Computed values

* BeK2SiTeSe3 (space group P1): PBEsol computed bandgap energy 2.4 eV
* LiMgLa2Ru2Si4 (space group C222), -1.5% biaxial strain in the (001) plane: HSE06 computed bandgap energy 0.0 eV